{"formula": "In2GaS4", "sg": "Fd-3m", "xc": "r²SCAN", "formation energy from the elements [eV per atom]": -0.67}